First-principles data

r²SCAN predicts that Cs2S5Si3Sr8 [Fmm2] has a ΔEf of -1.12 eV atom⁻¹.

PBE gives GeZrO3 [Pnma] (remark: doubtful: it includes the strain energy of another functional's geometry) a ΔEf of -2.34 eV atom⁻¹.

PBE gives Cd5Hg3S7Se [R3m] a ΔEf of -0.45 eV atom⁻¹.

revTPSS gives Mo3Si2Zr3 [R32] (remark: doubtful: it includes the strain energy of another functional's geometry) a ΔEf of -0.35 eV atom⁻¹.

r²SCAN gives AlGaNP [Cm] a ΔEf of -0.68 eV atom⁻¹.

LDA predicts that Ge2Sb2Se5 [Cm] has a ΔEf of -0.21 eV atom⁻¹.

PBE gives CaCrP [I41md] a ΔEf of -0.42 eV atom⁻¹.

PBEsol predicts that Fe4CoPtNi2 [P4/mmm] has a ΔEf of -0.07 eV atom⁻¹.

PBEsol gives CNNbZr [P4/mmm] a ΔEf of -1.25 eV atom⁻¹.

SevenNet-l3i5 (machine-learned potential) gives MnPtTe2 [P-3m1] a ΔEf of -0.19 eV atom⁻¹.

PBEsol gives GdLaPd4 [F-43m] a ΔEf of -0.80 eV atom⁻¹.

PBE predicts that GaO6SbSr2 [Fm-3m] has a ΔEf of -2.06 eV atom⁻¹.

MACE-MPA-0 (machine-learned potential) gives ordered Ta1.5Nb1.5Zn2 [Amm2] a ΔEf of 0.08 eV atom⁻¹.

MACE-MPA-0 (machine-learned potential) gives YScAlN3 [Pm] a ΔEf of -1.46 eV atom⁻¹.

PBE predicts that CrFe3Sm2 [P63/mmc] has a ΔEf of 0.13 eV atom⁻¹.

MACE-MPA-0+D3(BJ) (machine-learned potential) predicts that Al4SSe2Te [P31m] has a ΔEf of -0.62 eV atom⁻¹.

PBE+D3(BJ) predicts that I4PbZn [R-3m] has a ΔEf of -0.82 eV atom⁻¹.

LDA gives Co12Mo3Ta [R-3m] a ΔEf of -0.18 eV atom⁻¹.

MACE-MPA-0 (machine-learned potential) gives zircon-type BO4Ta a ΔEf of -2.85 eV atom⁻¹.

LDA gives Ge2Te5Y2 [P-3m1] (remark: doubtful: it includes the strain energy of another functional's geometry) a ΔEf of -0.76 eV atom⁻¹.

PBEsol gives BKMgO3 [P63/mmc] a ΔEf of -2.45 eV atom⁻¹.

optB88-vdW predicts that Hf2Zr2CN3 [R-3m] (remark: doubtful: it includes the strain energy of another functional's geometry) has a ΔEf of -1.83 eV atom⁻¹.

PBE gives Al3PSb2 [I4/mmm] a ΔEf of -0.01 eV atom⁻¹.

PBEsol gives ordered Si0.5Sn0.5 [P-3m1] a ΔEf of 0.22 eV atom⁻¹.